Cr adatom on free-standing 1H-MoSe₂ monolayer with a Mo monovacancy, initial adsorption site, periodic layer of 80 atoms per supercell
functional: r2SCAN+rVV10
HOMO level, with the atom-side vacuum level as zero: -5.54 eV
energy of the lowest unoccupied state referenced to the atom-side vacuum level: -4.49 eV

TiO₂:Dy (rutile, 2 Dy_Ti + 1 V_O in 12 f.u.), most stable ordering identified (P1), optimized at zero stress, undistorted rutile axes labeled so that a ≤ b
functional: PBEsol
remark: not checked against measurements; the rutile cell is partly reconstructed; the rutile cell can't hold a distortion that may lower it; undoped rutile TiO2 comes out much too soft; includes local shifts around the defects
average polar shift of Ti in the a direction: 0.041 angstrom
average polar displacement of Ti along b: 0.050 angstrom
mean polar off-centring of titanium along the c axis: 0.020 angstrom

low-density amorphous InGaZnO₄ (5.53 g/cm³), In atom (bonded to 6 O at 2.08 to 2.47 Å), pristine, quenched model 1
functional: r2SCAN
remark: such values missed their lab check, which had only other elements; a learned potential made the glass
quadrupole coupling constant C_Q of ¹¹⁵In: 179 MHz
electric field gradient asymmetry parameter: 0.77

supported Ag_6 cluster on bare TiC(100), most stable cluster geometry obtained, surface reaction not included
functional: r2SCAN+rVV10
remark: this method missed its lab check
binding energy per atom relative to isolated adatoms (positive = bound): 0.65 eV
single-atom removal energy, referenced to an isolated adatom on the surface: 0.95 eV
energy per atom relative to the bulk metal: 0.70 eV
binding energy per atom relative to free atoms (positive = bound): 2.47 eV
reaction energy for dissociation into adsorbed fragments of 4 and 2 atoms: 1.25 eV
reaction energy for dissociation into adsorbed fragments of 3 and 3 atoms: 0.99 eV

CH3 adsorbed on Al-terminated θ-CuAl2(001) precovered with 15.7 Al per nm², 1.46 nm² surface supercell
functional: r2SCAN+rVV10//rev-vdW-DF2
remark: the same calculation in rev-vdW-DF2 missed its lab check on clean surfaces
adsorption energy (negative values indicate binding): -2.28 eV
adsorption energy difference from the bare surface (positive if weaker): -0.17 eV

the aqueous cleavage of the Si-O bond of Si((CH2)3NH2)(OH)2-OSiH3 (a cluster model of a low-k film or a silane's monolayer) by HF2⁻, 3 further explicit waters, etchant at 1 mol/L, associative path
functional: ωB97M-V/SMD//B3LYP-D4
remark: this method missed its lab check; the change with temperature is unreliable
Gibbs energy of activation at 80 °C taken as the largest increase from the reactants or any preceding minimum: 54.7 kJ mol⁻¹
base-10 logarithm of the per-bond Eyring rate in s⁻¹ at 80 °C and an etchant concentration of 1 mol L⁻¹: 4.8

Cl-terminated Si(001)-(2×1), reaction SiH2(g) + Cl* → SiH2Cl* (insertion in a surface bond) at a surface Ge atom next to Si, surface cell area 2.36 nm²
functional: transition-state theory on HSE06-D3(BJ)//r2SCAN+rVV10
remark: not checked against measurements; a higher saddle may lie on the way; a lower path may exist; a structure isn't fully relaxed
log rate (base 10, s⁻¹ per free site) with the gas at 1 Torr as the initial state, at 1000 °C: 4.7

half-Heusler NiZnSb, cell and coordinates from the r²SCAN meta-GGA
functional: r2SCAN with spin–orbit coupling + Boltzmann transport with a constant mean free path
remark: the same calculation in r2SCAN missed its lab check
apparent charge-carrier density from the modulus of the mean Hall constant at 295 K: 3.20 ×10²² cm⁻³
Hall mobility at 295 K normalized to a 1 nm mean free path: 1.95 cm2/V·s

molybdenum disilicide (MoSi₂) (#139), silver diffusion via vacancies, replacing molybdenum, with a molybdenum-site vacancy as its partner
functional: r2SCAN
remark: not checked against measurements; may not be converged with the cell's size
solute–vacancy binding energy (positive = attractive): 0.36 eV

bare TiN(100), F atom (bonded to Ti of the surface; one of 2 alike) of reacted F2 (split into 2 × F (on Ti)), coverage 0.86 per nm²
functional: r2SCAN+rVV10
remark: other products may be lower
F–Ti bond length to the surface: 1.80 angstrom
z − z(top heavy atom of the adsorbate-free surface): 2.0 angstrom

single gas-phase pair of neutral Si and Y atoms, lowest state found, impact parameter b = 0, vs. E_cm
functional: scalar-relativistic CCSD(T)
remark: not checked against measurements
turning-point distance for a collision energy of 1 eV: 1.907 angstrom
turning-point distance for a collision energy of 30 eV: 1.317 angstrom
turning-point distance for a collision energy of 100 eV: 1.032 angstrom
turning-point distance for a collision energy of 300 eV: 0.753 angstrom
turning-point distance for a collision energy of 1000 eV: 0.516 angstrom
turning-point distance for a collision energy of 3000 eV: 0.3406 angstrom

4H-silicon carbide (#186), aluminum in an interstitial position (Alᵢ), μ_i = μ_i(pure element) for every species
functional: rev-vdW-DF2 with HSE06 band edges
remark: a lower state may be missing; an unsure finite-size correction; not checked against measurements
formation energy with the Fermi level at midgap: 6.19 eV
favoured charge state with the Fermi energy at the middle of the band gap: 3 e

amorphous indium gallium zinc oxide with an atomic ratio of In:Ga:Zn = 5:1:3, O atom (bonded to 2 In and 2 Zn; 3.33 Å from the defect) at interstitial H (charge +1; as a hydroxyl; nearest metals In at 2.3 Å, In at 2.5 Å, In at 2.6 Å, Ga at 2.6 Å and In at 3.2 Å)
functional: r2SCAN
remark: not checked against measurements; a learned potential made the glass; without the cell's charged background, about 0.2 eV higher per unit of positive charge; with the core hole its sign may differ
initial-state O 1s core-level shift (CLS) from the mean O binding energy in the defect-free film: 0.28 eV
change in the atom's initial-state O 1s binding energy on introducing the defect: 0.21 eV

MoS₂ monolayer with F on 8.6 S sites per nm², reaction S(surface) + 1/2 F2(g) → F(surface) + 1/2 S2(g), surface unit cell of 1.40 nm²
functional: rev-vdW-DF2//r2SCAN+rVV10
remark: not checked against measurements; a rebuilt layer, which a real surface needn't reach
mean energy change of the reaction on going from zero to this coverage: -0.34 eV

reaction MoBr* + H* → Mo* + HBr* on Mo/N-terminated β-Mo2N(001)
functional: harmonic transition-state theory on r2SCAN+rVV10//rev-vdW-DF2
remark: the same calculation in rev-vdW-DF2 missed its lab check on barriers; the program warned about an electronic state; probably too high; no saddle, and the path may rise further
200 °C forward rate constant per site at unit coverages, log10(k/s⁻¹): -14.8
300 °C forward rate constant per site at unit coverages, log10(k/s⁻¹): -9.7
400 °C forward rate constant per site at unit coverages, log10(k/s⁻¹): -6.1
log10 of the reverse rate constant in s⁻¹ at 300 °C, per site at unit coverages: 13.1

reaction Ti(CH3CH(CH3)O)* → Ti* + CH3CH(CH3)O* on Si-terminated C49-TiSi2(021) (axes a < c < b)
functional: r2SCAN+rVV10//rev-vdW-DF2
remark: the same calculation in rev-vdW-DF2 missed its lab check; the saddle has no imaginary mode on a rigid slab
activation energy (E_a) relative to the adsorbed reactant state: 1.67 eV

zinc-blende ZnSe (#216), nitrogen on the selenium site (NSe), μ_i = μ_i(pure element) for every species
functional: r2SCAN with HSE06 band edges
remark: not checked against measurements
formation energy with the Fermi level at midgap: 2.45 eV
favoured charge state with the Fermi energy at the middle of the band gap: -1 e

step in which adsorbed NbF₅ and adsorbed SiH₃ react to give adsorbed NbF₄ and adsorbed SiH₃F on Si-terminated NbSi₂(101̄2)
functional: RPBE//rev-vdW-DF2
remark: this method puts whole depositions too far uphill
ΔE_r (each adsorbed species calculated separately): -1.10 eV

amorphous indium gallium zinc oxide with an atomic ratio of In:Ga:Zn = 1:1:4, Zn atom (neighbours O at 1.93, 1.97 and 2.00 Å; H at 1.65 Å; nearest metal Zn at 2.94 Å; 1.65 Å from the defect) at an O vacancy holding one H (charge -1; as H on metal; the missing O was bonded to 4 Zn; nearest metals Zn at 1.9 Å, Zn at 2.1 Å, Zn at 2.1 Å, Zn at 2.8 Å and Zn at 3.0 Å)
functional: r2SCAN ΔSCF
remark: not checked against measurements; a learned potential made the glass; it may ionize in a larger cell; metals trap two of the electrons, and in HSE06 such forms are almost never as stable as charge +1; without the cell's charged background, about 0.2 eV higher per unit of positive charge
ΔE_B(Zn 2p) with respect to the pristine-film Zn average: 0.10 eV

interfacial Cl in the Rh(111)/N-TaN(0001) coincidence interface (N-terminated TaN, WC structure type), on the most strongly compressed Rh site, 1.00 nm²/solute, 16:13 matched surface cells, rotated 13.9°, TaN strained by 1.5%/1.5%
functional: r2SCAN
remark: not checked against measurements; an idealized interface, with no sites tried inside the TaN
dopant or impurity segregation energy, bulk Rh substitutional site as zero (negative if trapped): -0.43 eV

unsupported (100) nanosheet of 5 cation layers taken from cubic rock-salt ZnO (Fm-3m), before adsorption
functional: r2SCAN+rVV10
remark: not checked against measurements
γ_surf (mean of both faces): 1.08 J/m2
energy above the bulk wurtzite phase (P63mc): 393.3 meV per cation
energy of the crystal that it was cut from relative to the bulk wurtzite (P63mc) phase: 148.0 meV per cation
magnitude of the vacuum potential step across the slab: 0.01 eV

reaction Mo(N(CH3)2)* + O* → Mo(CH3NCH2)* + OH* on Mo(321)
functional: rev-vdW-DF2
transition-state C–H bond length for the bond being broken: 1.48 angstrom
forming H-O bond distance at the TS: 1.17 angstrom
magnitude of the imaginary frequency at the transition state in the rigid-slab approximation: 1293 cm^-1
net adsorbate charge at the transition state from Bader analysis: -1.08 e
ΔE_ZPE‡ for the forward reaction: -0.15 eV

ZrO₂:Al (Pca2₁, 6.25% cation-site substitution, 1.56% of O sites vacant for charge balance), ε_xx = ε_yy = -1% referred to the polar phase's (111) plane, this phase's own lowest-energy orientation, one SQS realization, Zr₃₀Al₂O₆₃
functional: r2SCAN
remark: not checked against measurements; the polar phase is strongly distorted; the best-oriented polar phase is strongly distorted
energy relative to the polar o-phase (Pca2_1) film: 0.0 meV per formula unit

zinc-blende boron phosphide, silicon in an interstitial position (Siᵢ), growth conditions chosen to minimise the dopant's formation energy, Si chemical potential 0 eV referenced to the element
functional: r2SCAN with HSE06 band edges
remark: a lower state may be missing; not checked against measurements
formation energy at the VBM for charge state +1: 7.71 eV
formation energy at the VBM for charge state 0: 8.54 eV
formation energy at the VBM for charge state -1: 10.59 eV
formation energy at the VBM for charge state -2: 13.09 eV
formation energy with the Fermi level at midgap: 8.54 eV

elementary step *WO → *W + *O on W(110)
functional: harmonic transition-state theory on optB88-vdW//rev-vdW-DF2
remark: the same calculation in rev-vdW-DF2 missed its lab check on barriers
log10 of the forward rate constant in s⁻¹ at 200 °C: 4.2
log10 of the forward rate constant in s⁻¹ at 300 °C: 5.7
log10 of the forward rate constant in s⁻¹ at 400 °C: 6.7
log10 of the reverse rate constant in s⁻¹ at 300 °C, per site at unit coverages: 1.0

free-standing (001) slab of monoclinic (P21/c) ZrO₂ with 2 cation layers, in-plane lattice: relaxed, reference area: as cut, surfaces: bare
functional: r2SCAN on r2SCAN+rVV10 geometries
remark: not checked against measurements; the film left that phase as it relaxed, and what it became depends on the search
surface excess energy per unit area relative to the parent crystal, averaged over both sides: 0.810 J/m2
excess energy over the monoclinic bulk crystal (space group P21/c): 678.9 meV per cation
magnitude of the vacuum potential step across the slab: 0.00 eV

heavily doped SiGe (F-43m) with 1.56% substitution of Si by Bi ([Bi] = 3.7×10²⁰ cm⁻³), ordered alloy, periodic dopants in charge state q = 0, undoped lattice parameters from r2SCAN, w/o SOC
functional: r2SCAN
remark: not checked against measurements
ΔE_VBM (doped minus undoped, host cores aligned): -0.014 eV
spectral weight retained by the valence band edge: 99 %
fraction of the valence band edge state on bismuth: 1.3 %
CBM shift upon doping, with host-core alignment: -0.041 eV
unfolded weight at the conduction band edge E_c: 93 %
Bi character at the bottom of the conduction band: 3.3 %

gas-phase ion-pair formation e⁻ + InMe(NHMe) → In(NHMe)⁺ + CH3⁻ + e⁻
functional: B2GP-PLYP-D3(BJ)//ωB97X-D3(BJ)
remark: not checked against measurements
0 K thermochemical threshold energy: 8.01 eV

a free-standing (100) film of 2 cation layers cut from body-centred tetragonal (P42/mnm) AlN, indexed on a 5.3 × 5.3 × 3.1 Å cell, bare
functional: LDA on r2SCAN+rVV10 geometries
remark: not checked against measurements
energy of the crystal that it was cut from relative to the bulk wurtzite (P63mc) phase: 81.2 meV per cation

wz-GaN, (0001) thin film under 0% biaxial strain
functional: HSE06 on r2SCAN+rVV10 geometries
remark: this method missed its lab check
theoretical energy band gap: 3.26 eV

otherwise hydrogen-covered Si₀.₇₅Ge₀.₂₅(001)-(2×1) surface, epitaxially strained to the Si lattice parameter (−1.0%), reaction SiHCl3(g) → SiHCl2* + Cl* (dissociative adsorption) at the two atoms of one dimer (bare Si and bare Si), surface cell area 2.36 nm²
functional: ωB97M-V//r2SCAN+rVV10
remark: r2SCAN+rVV10 missed its lab check on barriers; one random arrangement of the alloy
surface reaction barrier from the adsorbed reactant, E_act: 0.21 eV
TS energy vs. separated reactants: -0.25 eV
activation energy of the reverse reaction: 2.30 eV
overall activation energy, largest rise from any state to a later one: 0.21 eV

substitutional Ti_Hf defect at the (010) 180° domain wall of Pca2_1 Hf₀.₅Zr₀.₅O₂, Pbca-like wall with tetragonal mode reversed and polar layers in registry, layered cation order along c, q = 0, defect at (0, 0, 0) in the nonpolar parent cell, one defect per 53 Å² of wall, wall motion with O passing through the cation plane
functional: r2SCAN on r2SCAN+rVV10 geometries
remark: not checked against measurements
energy barrier for the domain wall to step through the defect in the easier direction: 0.684 eV
energy barrier for the domain wall to step through the defect in the harder direction: 0.688 eV
ΔE_barrier for the DW to pass the defect, overall, easier direction: 0.823 eV
overall barrier to wall passage through the defect, higher-barrier direction: 0.824 eV
intrinsic domain-wall motion barrier (no defect) for the same wall area: 0.774 eV